DFT results

- Sc4Ti3O12 (P1), (21-3) surface, ending in Sc2Ti2O7 over Sc2TiO5 and, on the other side, ending in Sc2TiO5 over Sc2Ti2O7: r²SCAN mean surface energy γ 1.28 J m-2, mean tensile surface stress averaged over in-plane directions 1.3 N/m
- cubic TmBe₁₃ (Fm3̄c), (1 1 1)-oriented surface, terminated by half a layer of Be over Be and, on the other side, terminated by half a layer of Be over 3 Be and Tm: r²SCAN mean surface energy γ 2.61 J m-2, mean tensile surface stress averaged over in-plane directions 1.4 N/m
- double perovskite Sr₂SmSbO₆, (0 0 1)-oriented surface, terminated by O over 2 Sr and, on the other side, terminated by 2 O over SmSb: r²SCAN mean surface energy γ 1.17 J m-2, position of filled surface states above the valence band edge 0.55 eV, energy separation of unfilled surface states below the conduction-band bottom 1.17 eV, mean tensile surface stress averaged over in-plane directions 0.9 N/m
- LaTiNbIr2 (I-4m2), (001) surface, ending in Ir over TiNb and, on the other side, ending in La over Ir: r²SCAN mean surface energy γ 1.59 J m-2, mean tensile surface stress averaged over in-plane directions 1.2 N/m
- cubic La₂C₃ (I4̄3d), (1 1 0)-oriented surface, terminated by 2 C over C and, on the other side, terminated by C over La: r²SCAN mean surface energy γ 0.82 J m-2, mean tensile surface stress averaged over in-plane directions -0.4 N/m
- tetragonal Tl₂CdGeTe₄ (I4̄2m), (2 1 1)-oriented surface, terminated by Te over Tl (out of TlCd) and TlGe and, on the other side, terminated by Cd (out of TlCd) over Te, Te and Te: r2SCAN+rVV10 mean surface energy γ 0.51 J m-2, mean tensile surface stress averaged over in-plane directions -0.1 N/m
- tetragonal MnCoAl₂ (P4/mmm), (1 1 0)-oriented surface, terminated by 2 Al over MnCo and, on the other side, terminated by MnCo over 2 Al: r²SCAN mean surface energy γ 2.32 J m-2, mean tensile surface stress averaged over in-plane directions 1.7 N/m
- orthorhombic Ba₂ZnS₃ (Pnma), (0 0 1)-oriented surface, terminated by Ba over S and, on the other side, terminated by Zn over S: r2SCAN+rVV10 mean surface energy γ 0.63 J m-2, position of filled surface states above the valence band edge 0.14 eV, mean tensile surface stress averaged over in-plane directions 0.6 N/m
- tetragonal ordered Ga₀.₇₅Al₀.₂₅P (I4̄2m), (1 1 0)-oriented surface, terminated by Ga₂P₂ over GaAlP₂ and, on the other side, terminated by GaAlP₂ over Ga₂P₂: r²SCAN mean surface energy γ 0.95 J m-2, energy separation of unfilled surface states below the conduction-band bottom 0.48 eV, mean tensile surface stress averaged over in-plane directions 0.6 N/m
- Nd3Pt7Sb4 (C2/m), (001) surface, ending in half a plane of Pt over Pt and NdPt and, on the other side, ending in half a plane of Pt over Sb: r²SCAN mean surface energy γ 1.16 J m-2, mean tensile surface stress averaged over in-plane directions 1.1 N/m
- FeTiO3 (P1), (001) surface, ending in Fe over 3 O: r2SCAN+U mean surface energy γ 0.75 J m-2, mean tensile surface stress averaged over in-plane directions -2.0 N/m
- CaCu5-type YFe5 (P6/mmm), (10-10) surface, ending in Fe over 2 Fe and, on the other side, ending in YFe over Fe: r²SCAN mean surface energy γ 1.89 J m-2, mean tensile surface stress averaged over in-plane directions 1.1 N/m